Simulation summary

When PrH3 [Fm-3m] is calculated with r2SCAN, harmonic, the lowest optical phonon at Γ (negative if imaginary) by r2SCAN is -206 cm⁻¹, the highest phonon at Γ without the LO shift by r2SCAN is 998 cm⁻¹, the lowest phonon among the waves that double the cell (negative if imaginary) by r2SCAN is -444 cm⁻¹, the most imaginary phonon (negative, or 0 if there is none) by r2SCAN is -444 cm⁻¹ and the top of the phonon spectrum by r2SCAN is 1186 cm⁻¹.

When VCo3Be2 [Cmcm] is calculated with r2SCAN, harmonic, the lowest optical phonon at Γ (negative if imaginary) by r2SCAN is 168 cm⁻¹, the highest phonon at Γ without the LO shift by r2SCAN is 551 cm⁻¹, the lowest phonon among the waves that double the cell (negative if imaginary) by r2SCAN is 103 cm⁻¹, the most imaginary phonon (negative, or 0 if there is none) by r2SCAN is 0 cm⁻¹, the top of the phonon spectrum by r2SCAN is 551 cm⁻¹ and the mean phonon frequency by r2SCAN is 328 cm⁻¹.

We ran r2SCAN, harmonic on calcite-type AlBO3 [R-3c] and found that its lowest optical phonon at Γ (negative if imaginary) by r2SCAN is 322 cm⁻¹, its highest phonon at Γ without the LO shift by r2SCAN is 1266 cm⁻¹, its lowest phonon among the waves that double the cell (negative if imaginary) by r2SCAN is 201 cm⁻¹, its most imaginary phonon (negative, or 0 if there is none) by r2SCAN is 0 cm⁻¹, its top of the phonon spectrum by r2SCAN is 1452 cm⁻¹ and its mean phonon frequency by r2SCAN is 616 cm⁻¹.